DFT results

Crystal	Space group	measured	Functional	Result
Co2FeCl6	Pnnm, #58	-	r2SCAN+U+rVV10	volume per atom 20.2 A^3/atom
CsHg2TlAs2	P-3m1, #164	-	r2SCAN+rVV10	K0 34 GPa
Na3ZnAlS4	I41cd	-	r2SCANh	volume per atom 21.3 A^3/atom
lithium orthothiostannate	C2/c, #15	Li4SnS4 (orthorhombic, Pnma): density = 2.552 g/cm³ (X-ray density)	r2SCAN	density 2.64 g/cm^3; crystal binding energy relative to isolated atoms 3.52 eV atom⁻¹